Computed values

r²SCAN with a full core hole predicts that an O atom (neighbours Ga at 1.96 Å (which has 5 O), Zn at 1.96 Å (4 O), Ga at 2.02 Å (5 O), Zn at 2.09 Å (5 O)) in amorphous InGaZnO4 (defect-free, quenched sample 6, 1 eV broadening, energy scale calibrated to ZnO's measured peak) (remark: not checked against measurements; a learned potential made the glass) has an O K-edge absorption cross section at the 1st of 2 peaks of 1.21 Mb and a σ_peak (O K-edge, 2nd of 2 peaks) of 0.76 Mb.